Simulation summary

rev-vdW-DF2 gives atomic boron incorporated interstitially just below the (111)-oriented Mo surface (1.9 B atoms/nm², most stable site up to 2.15 Å deep) (remark: a host atom moved far off its site) a vertical position of B above the clean surface's outermost atoms of -2.32 Å, a minimum B–Mo interatomic distance of 2.07 Å and a Bader charge on B of -0.66 e.